Computed values

With a constant relaxation time in r²SCAN, we obtain for Tl2SiCl6 [Fm-3m] (temperature: 600, doping: 21) a p-type Seebeck coefficient S (CRTA, p = 10²¹ cm⁻³, T = 600 K) of 125 uV/K.
With a constant relaxation time in r²SCAN with spin-orbit coupling, we obtain for CuCl [Fm-3m] a p-type Seebeck coefficient S (CRTA, p = 10²¹ cm⁻³, T = 600 K) of 259 uV/K.